Computed values

Within PBEsol, the band of the bend of OH bonded to Ga and In (the higher in wavenumber of 2 such; one mode per cell) at the reacting site before the step O-ZrCl3* + H2O → O-ZrCl2(OH)* + HCl (earlier: ZrCl4 binds at O-H and loses Cl as HCl) on amorphous InGaZnO₄ surface model (OH coverage = 6.9 nm⁻²) (1.2 nm² cell) (remark: not checked against measurements; one small patch, and a learned potential made the glass; other bonds also changed, which the equation doesn't show; rough, from few k-points) is found to have an in-plane IR intensity per cell (x + y) of 59 km/mol.
Within PBE0-D3(BJ)//ωB97X-D3(BJ), the gas-phase dissociative ionization e⁻ + GaCp3 → GaCp2⁺ + Cp + 2 e⁻ (remark: not checked against measurements) is found to have a thermochemical threshold E_th(0 K) of 8.24 eV.